Calculated properties

Mo1 N1 (P3m1), Nb_Mo defect, 1 in 18 by r²SCAN -> DOS within ~0.4 eV of EF 0.534 states/eV per atom
B1 Ni2 Pd1 (Cmcm), Ga_B defect, 1 in 6 by LDA+U -> DOS within ~0.4 eV of EF 0.474 states/eV per atom
As2 Au4 Ba1 (C2/m), (100) surface, 12.0 Å film by HSE06 -> theoretical band gap Eg 0.00 eV
rock-salt HfC (Fm-3m), Sb_Hf defect, 1 in 16 by HSE06 (remark: doubtful: it includes the strain energy of another functional's geometry) -> substitutional energy 6.77 eV